- MnAu2 (space group I4/mmm), +1.6% biaxial strain in the (001) plane: PET-OMat-S (machine-learned potential) atomic volume 17.1 Å³/atom
- SnSSe, sheet, +1.5% uniaxial strain in its plane, at right angles to a shortest lattice vector: HSE06@PBE CBM depth below vacuum 5.20 eV
- tetragonal TaNiAl2 (space group No. 139): WC theoretical bandgap 0.00 eV
- monoclinic HfWN2 (space group No. 12): DFT-PBEsol atomic volume 10.7 Å³/atom